| crystal | functional | remark | energy of the proposed path's top above the adsorbed reactant [eV] | energy of the proposed path's top relative to the gas-phase reactant [eV] |
|---|---|---|---|---|
| the reaction I2* → 2 I* on Al-terminated D023-ZrAl3(110) | RPBE//rev-vdW-DF2 | no saddle was found on the path | 0.01 | -1.08 |